DFT results

| crystal | case | theory | remark | result |
|---|---|---|---|---|
| one In atom on free-standing monolayer 1T-PtSe2 with one Se vacancy in the upper face | - | HSE06+rVV10 on r²SCAN+rVV10 geometries | the same calculation in r2SCAN+rVV10 missed its lab check; may not be converged; the highest hop lies on one face, not in the crossing | E$_{TS}$ − E$_{free}$ atom for penetration through the sheet -1.43 eV; energy at the top of the pass-through path measured from the adatom state on the pristine monolayer 0.29 eV |
| an extra Zn atom in amorphous Ta2N | relaxed from the largest voids, mean over sites | DFT (r2SCAN) | this method missed its lab check; a learned potential made the glass; the glass settled further at some sites; other atoms move most in some hops; single hops understate the barrier to diffusion | activation energy of the lowest-barrier elementary jump 2.09 eV; E$_{sol}$(TS) of the lowest-barrier hop, ref. bulk Zn 2.20 eV |